DFT results

TaPtTe4 [P2/m]; optB88-vdW; electronic density of states near the Fermi level (within about 0.2 eV): 0.602 states/eV per atom
MoSn2S6 [C2/m], +2% uniaxial strain along [100]; optB88-vdW; electronic density of states near the Fermi level (within about 0.2 eV): 0.469 states/eV per atom; spin polarization P close to the Fermi level: 33.20 %; largest local magnetic moment (spin contribution): 0.455 μB